With HSE06 on r2SCAN geometries, we obtain for cubic SrTiO$_{3}$ (Pm-3m) doped with Ta on 12.5% of the Ti sites (2.1×10²¹ cm⁻³) (periodically repeated neutral dopants, lattice constants fixed at the undoped r2SCAN values, no SOC) (remark: not checked against measurements; forms that distort the whole host were lower) a doping-induced valence-band-edge shift ΔE$_{v}$ for the lowest split component (majority spin) of -0.323 eV, a majority-spin spectral weight of the lowest VBM sublevel of 27 %, an energy of the second-lowest majority-spin VBM-derived level relative to the undoped VBM of -0.129 eV and a spectral weight of the 2nd-lowest sublevel of the split VB edge for majority spin of 73 %.

Calculations on Au migration by the interstitial mechanism in rutile SnO2 (space group P42/mnm) (path: the lowest for long-range travel along one line, charge +1) with DFT-r2SCAN (remark: not checked against measurements) yield a migration energy E$_{m}$ at ΔV/V$_{0}$ = -1.5% (hydrostatic) of 0.154 eV, a migration energy E$_{m}$ at ΔV/V$_{0}$ = +1.5% (hydrostatic) of 0.260 eV, a diffusion barrier at -2% equibiaxial strain in the (001) plane of 0.060 eV, a diffusion barrier at +2% equibiaxial strain in the (001) plane of 0.343 eV, an activation energy for migration in the most favorable orientation, uniaxially stressed along [100] to -1% strain of 0.208 eV and an activation energy for migration in the most favorable orientation, uniaxially stressed along [100] to +1% strain of 0.236 eV.

Calculations on a Ga–Ta defect pair ($\mathrm{Ga_{Hf}}$–$\mathrm{Ta_{Hf}}$) in HfZrO$_{4}$ (space group Pc, no. 7) (polar orthorhombic phase, Hf and Zr in alternate (001) planes, charge -1, spin 1/2, about C1 symmetry, nucleus: Zr with 7 O at 2.03 to 2.29 Å, 3.44 Å from the atom with the most spin) with PBEsol on HSE06 geometries yield a ∫(ρ↑ − ρ↓) dV over the atom's Voronoi cell of 0.028 electrons.

Calculations on the aqueous conversion of [Hf(H2P2O7)(OH)2(H2O)4] (capped trigonal prismatic, singlet, ligand bound by 1 phosphoryl O, protonated at phosphoryl O ×2) to [Hf(H2P2O7)(OH)2(H2O)3] (pentagonal bipyramidal, singlet, ligand bound by 2 phosphoryl O, protonated at phosphoryl O ×2) (balanced by liquid water; ligand, in any protonation state: pyrophosphate) with LC-ωPBE-D3(BJ)/SMD//B3LYP-D4 with no outer waters (remark: not checked against measurements) yield a standard Gibbs free energy change at 25 °C of -13.4 kJ/mol.